Within DFT-HSE06, Sr incorporated on the Mg sublattice in MgZnSe2 (space group P-4m2) (ordered alloy) (remark: a further charge may be stable) is found to have an only stable charge of 0.00 e.